Computed values

formula & symmetry & functional & remark & ΔH$_{mix}$ from the P6/mmm end members Ti and Nb [meV/atom] \\
\hline
Ti5Nb & P6/mmm & PET-OMat-S (machine-learned potential) & doubtful: the cell and its end members may not have kept one structure & 10.68 \\